Computed values

Calculations on the reaction of the OH⁻ anion with Si(OH)2F–OSi(OH)3 (model compound for SiO2) that cleaves the Si–O linkage in water (3 additional explicit water molecules, 1 M etchant, associative mechanism) with ωB97M-V/SMD//B3LYP-D4 (remark: this method missed its lab check) yield an electronic energy of the reactant complex relative to the separated reactants of -128.7 kJ/mol, an electronic energy of the first transition state relative to the separated reactants (Si-O forms and H transfer) of -98.9 kJ/mol, an electronic energy of the intermediate relative to the separated reactants (adduct) of -132.4 kJ/mol, an electronic energy of the second transition state relative to the separated reactants (Si-O breaks) of -93.0 kJ/mol and an electronic energy of the product complex relative to the separated reactants of -111.1 kJ/mol.

With ωB97M-V/SMD//B3LYP-D4, we obtain for the aqueous cleavage of the Sn-O bond of Sn(CH3)(OH)2-OSn(OH)2CH3 (a cluster model of a tin-oxo resist) by water (hydrolyzed in pure water, 3 more waters included explicitly) (remark: this method missed its lab check; includes the metal's uptake of water; the metal may hold too few waters; forms with a further bridge, which can be much lower, were left out) an electronic energy of the reactant complex relative to the separated reactants of -55.1 kJ/mol, an electronic energy of the transition state relative to the separated reactants (Sn-O breaks) of -39.0 kJ/mol and an electronic energy of the product complex relative to the separated reactants of -48.0 kJ/mol.

Calculations on the aqueous cleavage of the Si-N bond of Si(CH2SiH3)(OH)2-NHSiH3 (a cluster model of SiCN) by OH⁻ (3 further explicit waters, etchant at 1 mol/L, associative path) with ωB97M-V/SMD//B3LYP-D4 (remark: this method missed its lab check) yield an electronic energy of the reactant complex relative to the separated reactants of -80.4 kJ/mol, an electronic energy of the first transition state relative to the separated reactants (Si-O forms) of -25.4 kJ/mol, an electronic energy of the intermediate relative to the separated reactants (adduct) of -59.6 kJ/mol, an electronic energy of the second transition state relative to the separated reactants (Si-N breaks and H transfer) of -17.6 kJ/mol and an electronic energy of the product complex relative to the separated reactants of -103.6 kJ/mol.

Calculations on aqueous Si–O scission in a Si(OH)3-OSiH3 cluster used to model SiO2 (H2O as the attacking species, H2PO4⁻ as the assisting anion) (3 additional explicit water molecules, 1 M etchant, associative mechanism) with ωB97M-V/SMD//B3LYP-D4 (remark: this method missed its lab check) yield an electronic energy of the reactant complex relative to the separated reactants of -53.4 kJ/mol, an electronic energy of the first transition state relative to the separated reactants (Si-O forms) of -19.5 kJ/mol, an electronic energy of the first intermediate relative to the separated reactants (adduct) of -22.0 kJ/mol, an electronic energy of the second transition state relative to the separated reactants (H transfer) of -9.9 kJ/mol, an electronic energy of the second intermediate relative to the separated reactants (adduct) of -17.6 kJ/mol and an electronic energy of the third transition state relative to the separated reactants (Si-O breaks and H transfer) of 9.7 kJ/mol.

With ωB97M-V/SMD//B3LYP-D4, we obtain for the reaction in water in which peracetic acid oxidizes the Si–Si bond of SiH2F–SiH3 (a molecular model of silicon) (microsolvated by 3 additional H2O, c(etchant) = 1 mol/L, oxidation in multiple steps) (remark: this method missed its lab check) an electronic energy of the reactant complex relative to the separated reactants of -29.6 kJ/mol, an electronic energy of the first transition state relative to the separated reactants (Si-O forms and 2 H transfers) of -10.8 kJ/mol, an electronic energy of the intermediate relative to the separated reactants (adduct) of -15.4 kJ/mol, an electronic energy of the second transition state relative to the separated reactants (Si-O forms, Si-Si breaks, O-O breaks and 2 H transfers) of 23.7 kJ/mol and an electronic energy of the product complex relative to the separated reactants of -576.6 kJ/mol.

Calculations on the H2O2-induced oxidation in water of the In–As linkage in an InCl2(H2O)–AsH2 cluster representing InAs (microsolvated by 3 additional H2O, c(etchant) = 1 mol/L, oxidation in multiple steps) with ωB97M-V/SMD//B3LYP-D4 (remark: this method missed its lab check; includes the metal's uptake of water; the metal may hold too few waters) yield an electronic energy of the reactant complex relative to the separated reactants of -47.4 kJ/mol, an electronic energy of the intermediate relative to the separated reactants (with the bond whole and no new group other than water on the metal after the oxidant has split) of -323.1 kJ/mol and an electronic energy of the product complex relative to the separated reactants of -320.8 kJ/mol.

With ωB97M-V/SMD//B3LYP-D4, we obtain for the aqueous cleavage of the Si-Cl bond of SiCl(OH)2-Cl by acid hydrolysis with H3O⁺ (3 further explicit waters, etchant at 1 mol/L, associative path) (remark: this method missed its lab check; probably too high, as the hydronium must stay beside the bond) an electronic energy of the reactant complex relative to the separated reactants of -37.7 kJ/mol, an electronic energy of the first transition state relative to the separated reactants (Si-O forms) of -5.1 kJ/mol, an electronic energy of the intermediate relative to the separated reactants (adduct) of -15.4 kJ/mol, an electronic energy of the second transition state relative to the separated reactants (Si-Cl breaks and H transfer) of -4.6 kJ/mol and an electronic energy of the product complex relative to the separated reactants of -49.6 kJ/mol.

With ωB97M-V/SMD//B3LYP-D4, we obtain for the aqueous cleavage of the B-O bond of B(OH)2-OSi(OH)3 (a cluster model of borosilicate glass) by water (helped by H2PO4⁻) (3 further explicit waters, etchant at 1 mol/L, associative path) (remark: this method missed its lab check) an electronic energy of the reactant complex relative to the separated reactants of -61.3 kJ/mol, an electronic energy of the first transition state relative to the separated reactants (B-O forms) of -39.2 kJ/mol, an electronic energy of the first intermediate relative to the separated reactants (adduct) of -49.8 kJ/mol, an electronic energy of the second transition state relative to the separated reactants (H transfer) of -37.6 kJ/mol, an electronic energy of the second intermediate relative to the separated reactants (adduct) of -39.7 kJ/mol and an electronic energy of the third transition state relative to the separated reactants (B-O breaks and H transfer) of -25.4 kJ/mol.

Calculations on the aqueous cleavage of the Ge-H bond of Ge(SiH3)(OH)2-H (a cluster model of SiGe) by OH⁻ (3 further explicit waters, etchant at 1 mol/L, associative path) with ωB97M-V/SMD//B3LYP-D4 (remark: this method missed its lab check) yield an electronic energy of the reactant complex relative to the separated reactants of -54.7 kJ/mol, an electronic energy of the first transition state relative to the separated reactants (Ge-O forms and H transfer) of -32.4 kJ/mol, an electronic energy of the first intermediate relative to the separated reactants (adduct) of -55.7 kJ/mol, an electronic energy of the second transition state relative to the separated reactants (Ge-H breaks) of 18.7 kJ/mol, an electronic energy of the second intermediate relative to the separated reactants (with the bond broken and a new group on the center) of 12.7 kJ/mol and an electronic energy of the third transition state relative to the separated reactants (H transfer) of 25.3 kJ/mol.

With ωB97M-V/SMD//B3LYP-D4, we obtain for the reaction in water in which the HO2⁻ anion oxidizes the Ge–H bond of the Ge cluster model GeH(GeH3)2-H (single-step oxidation in 1 M etchant, 4 extra water molecules treated explicitly) (remark: this method missed its lab check) an electronic energy of the reactant complex relative to the separated reactants of -28.0 kJ/mol and an electronic energy of the product complex relative to the separated reactants of -387.4 kJ/mol.

Calculations on aqueous-phase scission of the aluminum–oxygen bond in Al(OH)F(H2O)-OAl(OH)2(H2O) (a molecular model for Al2O3) by HCl (3 extra explicit H2O, [preassociated etchant] = 1 M, via initial coordination of the entering group to the metal) with ωB97M-V/SMD//B3LYP-D4 (remark: this method missed its lab check; includes the metal's uptake of water; the metal may hold too few waters; forms with a further bridge, which can be much lower, were left out) yield an electronic energy of the reactant complex relative to the separated reactants of -147.7 kJ/mol, an electronic energy of the first transition state relative to the separated reactants (Al-Cl forms) of -93.1 kJ/mol, an electronic energy of the intermediate relative to the separated reactants (with the bond whole and a new group other than water on the metal) of -129.5 kJ/mol, an electronic energy of the second transition state relative to the separated reactants (Al-O breaks) of -74.2 kJ/mol and an electronic energy of the product complex relative to the separated reactants of -108.5 kJ/mol.

With ωB97M-V/SMD//B3LYP-D4, we obtain for the aqueous oxidation of the Si-C bond of Si(OH)3-CH2SiH3 (a cluster model of SiC or SiCO) by H2O2 with F⁻ (1 mol dm⁻³ preassociated etchant, 3 further water molecules treated explicitly, oxidation in more than one elementary step) (remark: this method missed its lab check) an electronic energy of the reactant complex relative to the separated reactants of -55.7 kJ/mol, an electronic energy of the first transition state relative to the separated reactants (Si-O forms and H transfer) of 14.3 kJ/mol, an electronic energy of the intermediate relative to the separated reactants (adduct) of 9.1 kJ/mol, an electronic energy of the second transition state relative to the separated reactants (C-O forms, Si-C breaks, O-O breaks and H transfer) of 95.0 kJ/mol and an electronic energy of the product complex relative to the separated reactants of -370.2 kJ/mol.

Calculations on the aqueous oxidation of the Si-Si bond of SiH-Si at a corner of a ten-atom cage cut from silicon and capped with H, as on a (111) face (a cluster model of silicon) by HO2⁻ (microsolvated by 3 additional H2O, c(etchant) = 1 mol/L, oxidation in multiple steps) with ωB97M-V/SMD//B3LYP-D4 (remark: this method missed its lab check) yield an electronic energy of the reactant complex relative to the separated reactants of -33.9 kJ/mol, an electronic energy of the first transition state relative to the separated reactants (Si-O forms) of -22.1 kJ/mol, an electronic energy of the intermediate relative to the separated reactants (with the bond whole) of -47.5 kJ/mol, an electronic energy of the second transition state relative to the separated reactants (Si-O forms, Si-Si breaks and O-O breaks) of -13.8 kJ/mol and an electronic energy of the product complex relative to the separated reactants of -519.0 kJ/mol.

With ωB97M-V/SMD//B3LYP-D4, we obtain for the aqueous cleavage of the In-O bond of In(OH)2(H2O)-OZn(OH)(H2O)2 (a cluster model of an oxide of In, Ga, Zn or Sn, such as IGZO or ITO) by HF (1 M etchant, 3 more waters treated explicitly, bond from the metal to the incoming group forms first) (remark: this method missed its lab check; includes the metal's uptake of water; the metal may hold too few waters; forms with a further bridge, which can be much lower, were left out) an electronic energy of the reactant complex relative to the separated reactants of -112.4 kJ/mol, an electronic energy of the first transition state relative to the separated reactants (In-F forms) of -70.6 kJ/mol, an electronic energy of the first intermediate relative to the separated reactants (with the bond whole and a new group other than water on the metal) of -114.0 kJ/mol, an electronic energy of the second transition state relative to the separated reactants (2 H transfers) of -64.7 kJ/mol, an electronic energy of the second intermediate relative to the separated reactants (with the bond whole and a new group other than water on the metal) of -83.1 kJ/mol and an electronic energy of the third transition state relative to the separated reactants (In-O breaks) of -70.8 kJ/mol.

With ωB97M-V/SMD//B3LYP-D4, we obtain for GeH(SiH3)(OH)-H + HF2⁻ (aqueous Ge-H cleavage, SiGe cluster model) (3 additional explicit water molecules, 1 M etchant, associative mechanism) (remark: this method missed its lab check) an electronic energy of the reactant complex relative to the separated reactants of -33.6 kJ/mol, an electronic energy of the first transition state relative to the separated reactants (Ge-F forms and 2 H transfers) of 0.0 kJ/mol, an electronic energy of the intermediate relative to the separated reactants (adduct) of -20.8 kJ/mol, an electronic energy of the second transition state relative to the separated reactants (Ge-H breaks and H transfer) of 57.1 kJ/mol and an electronic energy of the product complex relative to the separated reactants of -51.3 kJ/mol.

Calculations on the aqueous cleavage of the Si-O bond of Si(OH)2-O in the ring Si(OH)2O(SiH2O)3 (a cluster model of SiO2) by acid hydrolysis with H3O⁺ (3 additional explicit water molecules, 1 M etchant, associative mechanism) with ωB97M-V/SMD//B3LYP-D4 (remark: this method missed its lab check; probably too high, as the hydronium must stay beside the bond) yield an electronic energy of the reactant complex relative to the separated reactants of -35.7 kJ/mol, an electronic energy of the first transition state relative to the separated reactants (Si-O forms) of 1.8 kJ/mol, an electronic energy of the first intermediate relative to the separated reactants (adduct) of -1.4 kJ/mol, an electronic energy of the second transition state relative to the separated reactants (H transfer) of 15.5 kJ/mol, an electronic energy of the second intermediate relative to the separated reactants (adduct) of 10.1 kJ/mol and an electronic energy of the third transition state relative to the separated reactants (Si-O breaks and H transfer) of 20.2 kJ/mol.

With ωB97M-V/SMD//B3LYP-D4, we obtain for the breaking of the Si-O bond in a cluster model of SiO2, Si(OH)F2-OSi(OH)3, by HF with H3O⁺ participation in the aqueous phase (3 extra explicit H2O, [preassociated etchant] = 1 M, associative mechanism) (remark: this method missed its lab check) an electronic energy of the reactant complex relative to the separated reactants of -52.1 kJ/mol, an electronic energy of the first transition state relative to the separated reactants (Si-F forms) of -41.6 kJ/mol, an electronic energy of the first intermediate relative to the separated reactants (adduct) of -69.4 kJ/mol, an electronic energy of the second transition state relative to the separated reactants (H transfer) of -35.9 kJ/mol, an electronic energy of the second intermediate relative to the separated reactants (adduct) of -41.4 kJ/mol and an electronic energy of the third transition state relative to the separated reactants (Si-O breaks) of -38.2 kJ/mol.

With ωB97M-V/SMD//B3LYP-D4, we obtain for the H3O⁺-assisted cleavage of the Si–N bond of Si(OH)3-NHSiH3 (a Si3N4 model cluster) by HF in water (3 extra explicit H2O, [preassociated etchant] = 1 M, associative mechanism) (remark: this method missed its lab check) an electronic energy of the reactant complex relative to the separated reactants of -54.1 kJ/mol, an electronic energy of the first transition state relative to the separated reactants (Si-F forms and H transfer) of -44.1 kJ/mol, an electronic energy of the intermediate relative to the separated reactants (adduct) of -106.6 kJ/mol, an electronic energy of the second transition state relative to the separated reactants (Si-N breaks) of -83.7 kJ/mol and an electronic energy of the product complex relative to the separated reactants of -140.4 kJ/mol.

Calculations on the oxidation of the Ga–As bond in Ga(OH)2(H2O)-AsH2 (a cluster model of GaAs) by aqueous H2O2 in the presence of H3O⁺ (1 mol dm⁻³ preassociated etchant, 3 further water molecules treated explicitly, oxidation in more than one elementary step) with ωB97M-V/SMD//B3LYP-D4 (remark: this method missed its lab check; includes the metal's uptake of water; the metal may hold too few waters) yield an electronic energy of the reactant complex relative to the separated reactants of -109.5 kJ/mol, an electronic energy of the first intermediate relative to the separated reactants (with the bond whole and no new group other than water on the metal after the oxidant has split) of -346.2 kJ/mol, an electronic energy of the second transition state relative to the separated reactants (2 H transfers) of -334.0 kJ/mol, an electronic energy of the second intermediate relative to the separated reactants (with the bond whole and no new group other than water on the metal after the oxidant has split) of -386.4 kJ/mol, an electronic energy of the third transition state relative to the separated reactants (Ga-As breaks) of -364.0 kJ/mol and an electronic energy of the product complex relative to the separated reactants of -411.5 kJ/mol.

Calculations on the reaction of the OH⁻ anion with InCl2(H2O)–AsH2 (model compound for InAs) that cleaves the In–As linkage in water (microsolvated by 3 additional H2O, c(etchant) = 1 mol/L, bond hydrolysis) with ωB97M-V/SMD//B3LYP-D4 (remark: this method missed its lab check; includes the metal's uptake of water; the metal may hold too few waters) yield an electronic energy of the reactant complex relative to the separated reactants of -114.3 kJ/mol, an electronic energy of the first transition state relative to the separated reactants (3 H transfers) of 9.5 kJ/mol, an electronic energy of the intermediate relative to the separated reactants (with the bond whole and no new group other than water on the metal) of -55.3 kJ/mol, an electronic energy of the second transition state relative to the separated reactants (In-As breaks) of -51.4 kJ/mol and an electronic energy of the product complex relative to the separated reactants of -60.9 kJ/mol.

With ωB97M-V/SMD//B3LYP-D4, we obtain for Si-C bond breaking by the HF/H3O⁺ pair in the water-solvated Si(OSiH3)3-CH3 cluster model of a low-dielectric-constant organosilicate (3 extra explicit H2O, [preassociated etchant] = 1 M, associative mechanism) (remark: this method missed its lab check) an electronic energy of the reactant complex relative to the separated reactants of -31.0 kJ/mol, an electronic energy of the first transition state relative to the separated reactants (Si-F forms and H transfer) of 8.9 kJ/mol, an electronic energy of the intermediate relative to the separated reactants (adduct) of 5.6 kJ/mol, an electronic energy of the second transition state relative to the separated reactants (Si-C breaks and H transfer) of 103.3 kJ/mol and an electronic energy of the product complex relative to the separated reactants of -133.1 kJ/mol.

Calculations on aqueous-phase scission of the aluminum–nitrogen bond in Al(OH)2(H2O)-NHAl(OH)2(H2O) (a molecular model for AlN) by H3PO4 (1 M etchant, 3 more waters treated explicitly, bond from the metal to the incoming group forms first) with ωB97M-V/SMD//B3LYP-D4 (remark: this method missed its lab check; includes the metal's uptake of water; the metal may hold too few waters; forms with a further bridge, which can be much lower, were left out) yield an electronic energy of the reactant complex relative to the separated reactants of -95.0 kJ/mol, an electronic energy of the first transition state relative to the separated reactants (Al-O forms) of -88.4 kJ/mol, an electronic energy of the intermediate relative to the separated reactants (with the bond whole and a new group other than water on the metal) of -149.1 kJ/mol, an electronic energy of the second transition state relative to the separated reactants (Al-N breaks) of -74.4 kJ/mol and an electronic energy of the product complex relative to the separated reactants of -169.5 kJ/mol.

With ωB97M-V/SMD//B3LYP-D4, we obtain for aqueous-phase oxidation by the HO2⁻ anion of the Ge–H bond in SiGe modeled as a Ge(SiH3)2(OH)–H cluster (microsolvated by 3 additional H2O, c(etchant) = 1 mol/L, oxidation in multiple steps) (remark: this method missed its lab check) an electronic energy of the reactant complex relative to the separated reactants of -30.1 kJ/mol, an electronic energy of the intermediate relative to the separated reactants (adduct) of -41.8 kJ/mol and an electronic energy of the product complex relative to the separated reactants of -420.1 kJ/mol.

Calculations on the aqueous silicon nitride etch step in which water breaks the Si-N bond of the model cluster Si(NH2)3-N(SiH3)2 with the help of F⁻ (3 additional explicit water molecules, 1 M etchant, associative mechanism) with ωB97M-V/SMD//B3LYP-D4 (remark: this method missed its lab check) yield an electronic energy of the reactant complex relative to the separated reactants of -45.9 kJ/mol, an electronic energy of the first transition state relative to the separated reactants (Si-O forms and 2 H transfers) of 33.6 kJ/mol, an electronic energy of the intermediate relative to the separated reactants (adduct) of -70.6 kJ/mol, an electronic energy of the second transition state relative to the separated reactants (Si-N breaks and 2 H transfers) of 14.0 kJ/mol and an electronic energy of the product complex relative to the separated reactants of -90.5 kJ/mol.